First-principles data

amorphous SiBCN with 8 at.% H (Si28B24N54C8H10 model), reaction B-C + CH3OH → B-OCH3 + H-C of one molecule with one B-C bond, avg. over 3 typical bond sites by rev-vdW-DF2 on r2SCAN+rVV10 geometries (remark: barely checked against measurements; the glass is a bond-switching model; this glass's gap and easiest reactions may be those of defects; probably about 0.2 eV too low, to judge by coupled cluster on molecules; many such bonds gave no path; at some sites it includes the molecule's move from another atom, where it may react more easily) → activation barrier (from the molecule's lowest state beside the bond) 2.70 eV
isolated W adatom on 2 ML of pseudomorphic Pd on Cu(100) by DFT (PBEsol) (remark: the same calculation in r2SCAN+rVV10 missed its lab check on metal adatoms; the adatom is metastable, as it's lower once it enters or rearranges the surface; the adatom is partly embedded, or the surface buckles under it; the added element's arrangement is assumed) → adsorption energy from the free atom (negative if bound) -8.657 eV
lone Pd adatom on the bare (010) face of NiSi (space group No. 62 in the Pnma setting, b shortest) by r2SCAN+rVV10 (remark: probably depends on the cell's size; the thin slab distorts; the surface is metastable, as it has a lower form) → distance to the nearest Si atom (at the easiest hop's saddle) 2.25 Å, height above the clean surface's outermost atom (at the easiest hop's saddle) 1.52 Å, Bader charge (at the easiest hop's saddle) -0.72 e, magnitude of its Hirshfeld spin moment (at the easiest hop's saddle) 0.00 μB
one Cs atom on free-standing monolayer InSe with one Se vacancy in the upper face, where it lands from above by r2SCAN+rVV10 (remark: this method missed its lab check) → height above the sheet's mid-plane 4.91 Å
OsSi (Pm-3m), free-standing 2.91 nm thick (110) film, 14 atomic layers, 300 K, current along [001] by PBEsol on rescaled r2SCAN geometries (remark: not checked against measurements) → ballistic conductance per width (Fermi level shifted by -0.2 eV) 23.0 G₀/nm, ballistic conductance per width (Fermi level shifted by -0.1 eV) 21.0 G₀/nm, ballistic conductance per width (Fermi level shifted by +0.1 eV) 20.0 G₀/nm, ballistic conductance per width (Fermi level shifted by +0.2 eV) 19.6 G₀/nm
monoclinic HfO2, complex of a C-for-O substitution and a Ti-for-Hf substitution (CO–TiHf), charge state +1, total spin 1/2, O site with CN = 3 (avg. O–Hf 2.08 Å), point group ≈ C1 by r2SCAN on HSE06 geometries (remark: this charge is never the stable one) → net spin on all the C atoms 0.60 electrons, net spin on all the Hf atoms 0.05 electrons, net spin on all the O atoms 0.25 electrons, net spin on all the Ti atoms 0.10 electrons
amorphous Ga-Zn oxide (Ga:Zn = 1:1), Zn atom (bonded to 4 O; to 5 O without the defect; 2.35 Å from the defect) at interstitial H (charge +1; as a hydroxyl; nearest metals Zn at 2.3 Å, Zn at 2.4 Å, Zn at 2.4 Å, Zn at 2.6 Å and Ga at 3.6 Å) by r2SCAN meta-GGA (remark: such values missed their lab check; a learned potential made the glass) → quadrupole coupling C_Q of ⁶⁷Zn -10.3 MHz, field-gradient asymmetry η 0.85
the reaction SiClN(CH3)2* → SiN(CH3)2* + Cl* on Sc/Si-terminated ScSi(010) (axes c < a < b) by RPBE//rev-vdW-DF2 (remark: not checked against measurements) → reaction energy (each species adsorbed separately) -1.57 eV